Simulation summary

Nb5AlAs2 in I4/mcm / r2SCAN / colour CIELAB (L*): 79 / colour CIELAB (a*): 0.00 / colour CIELAB (b*): 2 / colour CIELAB (C*): 2
Sc8As3PS4 in R-3m / r2SCAN / colour CIELAB (L*): 59 / colour CIELAB (a*): -2 / colour CIELAB (b*): -5 / colour CIELAB (C*): 6
Nb3In in Cmcm / r2SCAN / colour CIELAB (L*): 79 / colour CIELAB (a*): 2 / colour CIELAB (b*): 2 / colour CIELAB (C*): 3
ScIrH3 in Cmcm / r2SCAN / colour CIELAB (L*): 66 / colour CIELAB (a*): 7 / colour CIELAB (b*): -7 / colour CIELAB (C*): 10
Sr3Pt3Al in Cmcm / r2SCAN / colour CIELAB (L*): 73 / colour CIELAB (a*): 4 / colour CIELAB (b*): 9 / colour CIELAB (C*): 10
Na6Au7Cd16 in Fm-3m / r2SCAN / colour CIELAB (L*): 89 / colour CIELAB (a*): 0.00 / colour CIELAB (b*): -2 / colour CIELAB (C*): 2
La2MgZn4In3 in P-4m2 / r2SCAN / colour CIELAB (L*): 79 / colour CIELAB (a*): 0.00 / colour CIELAB (b*): 0.00 / colour CIELAB (C*): 0.00
CoNiZnSn in F-43m / r2SCAN / colour CIELAB (L*): 74 / colour CIELAB (a*): -5 / colour CIELAB (b*): 0.00 / colour CIELAB (C*): 5
Sc4RuIn3 in P4/mmm / r2SCAN / colour CIELAB (L*): 78 / colour CIELAB (a*): -2 / colour CIELAB (b*): 2 / colour CIELAB (C*): 3
NbVCo in Imma / r2SCAN / colour CIELAB (L*): 82 / colour CIELAB (a*): -1 / colour CIELAB (b*): 2 / colour CIELAB (C*): 2
TbCuSi in P63/mmc / r2SCAN / colour CIELAB (L*): 74 / colour CIELAB (a*): 9 / colour CIELAB (b*): 20 / colour CIELAB (C*): 22
TiCuGeSi in P4/nmm / r2SCAN / colour CIELAB (L*): 78 / colour CIELAB (a*): -1 / colour CIELAB (b*): 4 / colour CIELAB (C*): 5
Y2ScPt9 in P4/mmm / r2SCAN / colour CIELAB (L*): 81 / colour CIELAB (a*): -4 / colour CIELAB (b*): -5 / colour CIELAB (C*): 7
EuRh2Ge2 in I4/mmm / r2SCAN / colour CIELAB (L*): 73 / colour CIELAB (a*): 4 / colour CIELAB (b*): 4 / colour CIELAB (C*): 6
La8RhIr3Au4 in R-3m / r2SCAN / colour CIELAB (L*): 76 / colour CIELAB (a*): 9 / colour CIELAB (b*): 11 / colour CIELAB (C*): 14
Y3Ir2PtSn3 in P-62m / r2SCAN / colour CIELAB (L*): 74 / colour CIELAB (a*): 3 / colour CIELAB (b*): -1 / colour CIELAB (C*): 3